Calculated properties

- Cd3V6C4 (space group P-31m): r²SCAN E_form -0.45 eV per atom